At the DFT-PBEsol level, GaSb₃P₃As (space group Pm) shows a density of states within about 0.2 eV of the Fermi level of 0.288 states/eV per atom.